Calculated properties

formula	symmetry	functional	result
tetragonal CrFe<sub>2</sub>Rh<sub>9</sub>	P4/mmm	r²SCAN	mean Bader basin volume (Cr) 9.5 Å³; mean Bader basin volume (Fe) 9.9 Å³; mean Bader basin volume (Rh) 14.7 Å³
triclinic C<sub>17</sub>H<sub>16</sub>N<sub>2</sub>S<sub>3</sub>	P-1	r2SCAN+rVV10	mean Bader basin volume (C) 10.6 Å³; mean Bader basin volume (H) 6.6 Å³; mean Bader basin volume (N) 10.9 Å³; mean Bader basin volume (S) 27.2 Å³
monoclinic Rb<sub>3</sub>NaPbO<sub>4</sub>	P2<sub>1</sub>/c	r²SCAN	mean Bader basin volume (Rb) 27.1 Å³; mean Bader basin volume (Na) 9.1 Å³; mean Bader basin volume (Pb) 18.9 Å³; mean Bader basin volume (O) 19.9 Å³
orthorhombic AgTeSe<sub>2</sub>	Pmn2<sub>1</sub>	r2SCAN+rVV10	mean Bader basin volume (Ag) 22.2 Å³; mean Bader basin volume (Te) 28.6 Å³; mean Bader basin volume (Se) 28.0 Å³
orthorhombic MoRh<sub>5</sub>Pt<sub>6</sub>	Immm	r²SCAN	mean Bader basin volume (Mo) 11.8 Å³; mean Bader basin volume (Rh) 13.7 Å³; mean Bader basin volume (Pt) 15.8 Å³
Sr2Pt4In3Ge	P-4m2	r²SCAN	mean Bader basin volume (Sr) 19.2 Å³; mean Bader basin volume (Pt) 27.5 Å³; mean Bader basin volume (In) 19.4 Å³; mean Bader basin volume (Ge) 19.6 Å³
tetragonal K<sub>4</sub>ReO<sub>5</sub>	I4	r²SCAN	mean Bader basin volume (K) 19.9 Å³; mean Bader basin volume (Re) 11.7 Å³; mean Bader basin volume (O) 17.0 Å³
cubic Y<sub>6</sub>CoIn<sub>2</sub>	Fm-3m	r²SCAN	mean Bader basin volume (Y) 21.4 Å³; mean Bader basin volume (Co) 26.8 Å³; mean Bader basin volume (In) 48.5 Å³
monoclinic RbUO<sub>3</sub>F	P2<sub>1</sub>/m	r²SCAN	mean Bader basin volume (Rb) 25.2 Å³; mean Bader basin volume (U) 14.3 Å³; mean Bader basin volume (O) 15.6 Å³; mean Bader basin volume (F) 12.8 Å³
orthorhombic Np<sub>2</sub>Rh<sub>3</sub>Pt<sub>3</sub>	Pmmm	r²SCAN	mean Bader basin volume (Np) 16.6 Å³; mean Bader basin volume (Rh) 16.0 Å³; mean Bader basin volume (Pt) 18.3 Å³
trigonal IrPCl<sub>2</sub>	P3m1	r2SCAN+rVV10	mean Bader basin volume (Ir) 17.2 Å³; mean Bader basin volume (P) 12.1 Å³; mean Bader basin volume (Cl) 25.4 Å³
triclinic SnFeMn2O6	P1	r2SCAN+U	mean Bader basin volume (Mn) 8.9 Å³; mean Bader basin volume (Fe) 8.0 Å³; mean Bader basin volume (Sn) 10.2 Å³; mean Bader basin volume (O) 12.4 Å³
Y2CoNiC	P4/mmm	r²SCAN	mean Bader basin volume (Y) 15.4 Å³; mean Bader basin volume (Co) 17.0 Å³; mean Bader basin volume (Ni) 25.2 Å³; mean Bader basin volume (C) 13.0 Å³
rhombohedral MnW<sub>3</sub>(PO<sub>4</sub>)<sub>6</sub>	R3	r2SCAN+U	mean Bader basin volume (Mn) 9.5 Å³; mean Bader basin volume (W) 9.2 Å³; mean Bader basin volume (P) 2.8 Å³; mean Bader basin volume (O) 16.2 Å³
ZrPt7Si2	I4/mmm	r²SCAN	mean Bader basin volume (Zr) 11.5 Å³; mean Bader basin volume (Pt) 18.7 Å³; mean Bader basin volume (Si) 7.6 Å³
hexagonal Zr<sub>3</sub>NiRhPdAl<sub>3</sub>	P-6	r²SCAN	mean Bader basin volume (Zr) 14.2 Å³; mean Bader basin volume (Ni) 24.6 Å³; mean Bader basin volume (Rh) 25.4 Å³; mean Bader basin volume (Pd) 25.4 Å³; mean Bader basin volume (Al) 11.4 Å³
orthorhombic BaDyFe<sub>2</sub>O<sub>5</sub>	Pmma	r2SCAN+U	mean Bader basin volume (Ba) 22.1 Å³; mean Bader basin volume (Dy) 13.0 Å³; mean Bader basin volume (Fe) 9.2 Å³; mean Bader basin volume (O) 12.7 Å³
trigonal RbMgUCl<sub>6</sub>	P-31c	r2SCAN+U	mean Bader basin volume (Rb) 29.6 Å³; mean Bader basin volume (Mg) 5.6 Å³; mean Bader basin volume (U) 22.1 Å³; mean Bader basin volume (Cl) 35.5 Å³
UNpMnFe	F-43m	r²SCAN	mean Bader basin volume (U) 19.6 Å³; mean Bader basin volume (Np) 19.1 Å³; mean Bader basin volume (Mn) 13.0 Å³; mean Bader basin volume (Fe) 13.5 Å³
Fe4PdPt5	P4/mmm	r²SCAN	mean Bader basin volume (Fe) 10.0 Å³; mean Bader basin volume (Pd) 14.4 Å³; mean Bader basin volume (Pt) 17.5 Å³
rhombohedral LaMnPt<sub>2</sub>	R-3m	r²SCAN	mean Bader basin volume (La) 21.2 Å³; mean Bader basin volume (Mn) 13.0 Å³; mean Bader basin volume (Pt) 25.2 Å³
monoclinic AgInZrTe<sub>3</sub>	P2<sub>1</sub>/m	r2SCAN+rVV10	mean Bader basin volume (Ag) 20.2 Å³; mean Bader basin volume (In) 27.7 Å³; mean Bader basin volume (Zr) 15.3 Å³; mean Bader basin volume (Te) 37.2 Å³
hexagonal Hf<sub>6</sub>WBi<sub>2</sub>	P-62m	r²SCAN	mean Bader basin volume (Hf) 18.3 Å³; mean Bader basin volume (W) 27.9 Å³; mean Bader basin volume (Bi) 31.9 Å³
triclinic Sr<sub>3</sub>TeO<sub>6</sub>	P-1	r²SCAN	mean Bader basin volume (Sr) 16.4 Å³; mean Bader basin volume (Te) 8.4 Å³; mean Bader basin volume (O) 14.5 Å³